interstitial nitrogen near the interface of SiO2 on Si3N4, 5.9 Å from interface 1 in a-Si3N4, bonded to 3 Si for q = +1 and to 3 Si for q = -1
functional: DFT-r2SCAN
remark: one site in one model; shallow levels aren't counted; the defect moves or rebonds away from this site
equilibrium charge state for E_F = E_VBM of a-Si3N4: 1 e
stable charge state at the CBM of amorphous Si3N4: -1 e